Calculated properties

With r²SCAN+rVV10, from the elastic constants, we obtain for sodium tetratitanate [No. 165] a polycrystalline longitudinal sound velocity of 7.10 km s⁻¹, a polycrystalline transverse sound velocity of 3.78 km s⁻¹ and a Debye temperature (TD) derived from the elastic tensor of 556 K.
Calculations on KNa13Ra7Ba14Hg7As14S14 [No. 143] with DFT-r2SCAN yield a volume of 32 Å³ per atom.
With r²SCAN+U, we obtain for SrCa3Mn8O16 [No. 11] a maximum atomic magnetic moment μ_max of 3.30 Bohr magnetons, a magnetization of 0.00 T and a FM stabilisation energy against the most favourable competing order of -34 meV per magnetic atom.
With r²SCAN+rVV10, we obtain for the (210) surface of HgBe4S5 [No. 82] an ionization energy of 6.6 eV.
Calculations on BNT [No. 26] with DFT-r2SCAN yield a crystallographic density Dx of 6.07 g cm⁻³, a signed distance to the hull of all other phases (positive above) of 0 meV atom⁻¹ and a cohesive energy per atom of 5.63 eV atom⁻¹. Measurements on Na0.5Bi0.5TiO3 (alloy, rhombohedral perovskite, R3c) find a density of 6.01 g/cm³ (ceramic, X-ray density, powder XRD Rietveld).
With DFT-r2SCAN, we obtain for Cu4Pd12S7 [No. 217] an E_form of -0.3 eV atom⁻¹.
With rev-vdW-DF2, we obtain for La6(NH2)2As5 [No. 12] a magnetic moment per atom of 0.0 Bohr magnetons per atom.
With r²SCAN+U, we obtain for KNaMnAs2O6 [No. 4] a volume of 17 Å³ per atom.